reaction MoO2(acac)2* → MoO(acac)2* + O* on Mo(321) precovered with 7.8 O per nm², 1.67 nm² cell, acac: acetylacetonate by RPBE//rev-vdW-DF2 (remark: the barrier may be far too high, as the top wasn't joined to the reactant; no saddle, as the path falls straight to the products) → energy of the proposed path's top above the adsorbed reactant 1.29 eV, energy of the proposed path's top relative to the gas-phase reactant 0.46 eV
gaseous Et2O, name: diethyl ether by binary-encounter-Bethe (BEB) theory on G0W0 levels//ωB97X-D3(BJ) (remark: not checked against measurements) → electron-impact ionization rate coefficient (Maxwellian electrons, kT = 2 eV) 1.9e-16 m³/s, electron-impact ionization rate coefficient (Maxwellian electrons, kT = 3 eV) 1.9e-15 m³/s, electron-impact ionization rate coefficient (Maxwellian electrons, kT = 5 eV) 1.4e-14 m³/s, electron-impact ionization rate coefficient (Maxwellian electrons, kT = 10 eV) 8.5e-14 m³/s
indium gallium oxide (amorphous, 1 In per 2 Ga), O atom (bonded to 3 In and 1 Ga; 3.62 Å from the defect) at an O vacancy (charge +2; the missing O was bonded to 2 Ga; nearest metals Ga at 1.9 Å, Ga at 2.7 Å, Ga at 2.8 Å, In at 2.8 Å and Ga at 3.1 Å) by LAK on r²SCAN geometries (remark: such values missed their lab check; a learned potential made the glass; the sign means little, as η is near 1) → quadrupole coupling C_Q of ¹⁷O -2.05 MHz
cubic (zinc-blende) ZnS(110) with H2S adsorbed two-thirds molecularly and one-third dissociatively as SH and H, at one molecule per surface Zn site, band of the scissor of SH2 bonded to Zn (the lower in wavenumber of 2 such; one mode per cell) at the reacting site after the step S-H* + SiMe3(NMe2) → S-SiMe3* + HNMe2, cell area 1.2 nm² by rev-vdW-DF2 (remark: the product may have lower forms) → harmonic wavenumber 1099 cm-1
InSb (110) surface, otherwise clean, reaction PH3(g) + CH3* → PH2* + CH4(g) (exchange with a surface group; the molecule's H atom bonds to the surface group's C atom, and the rest of the molecule stays on the surface) at a surface In atom, H adsorbed on a neighbouring Sb atom, 1.80 nm² slab cell by RPBE//r²SCAN+rVV10 (remark: not checked against measurements) → adsorption energy before reaction (negative if bound) -0.12 eV, reaction energy (from the separated reactants to the separated products) -0.64 eV, reaction energy (from the separated reactants to the adsorbed products, before desorption) -0.51 eV, desorption energy of the gaseous product -0.13 eV
clean Al0.25Ga0.75N(0001) with N adatoms, reaction 2 N (adatoms) → N2(g) (desorption of a group V dimer) at two adatoms in neighbouring hollows (bare N and bare N), not counting the cost of moving one adatom there from the 2×2 pattern, 1.04 nm² cell by RPBE//r²SCAN+rVV10 (remark: not checked against measurements; a higher saddle may lie on the way; a spin crossing wasn't calculated; its electronic state is in doubt; one random arrangement of the alloy) → activation barrier 2.26 eV
gaseous GeF2Br2, name: dibromodifluorogermane by binary-encounter-Bethe (BEB) theory on G0W0 levels//ωB97X-D3(BJ) (remark: not checked against measurements) → electron energy at the peak of the ionization cross section 77 eV
Si vacancy near the Si3N4/Si(111) interface, Δz = 3.7 Å into Si from interface 1, site with coordination 4 (all Si) by HSE06 hybrid DFT (remark: one site in one model; a metastable level; the defect moves or rebonds away from this site; this method missed its lab check; includes rebonding) → vertical level above valence band of Si (charge +2 to +1) 0.18 eV, relaxation energy after the vertical transition (charge +2 to +1) 0.01 eV, vertical level above valence band of Si (charge +1 to +2) -0.37 eV, relaxation energy after the vertical transition (charge +1 to +2) 0.54 eV, mass-weighted displacement ΔQ between the charge states (+2/+1) 5.7 amu^½ Å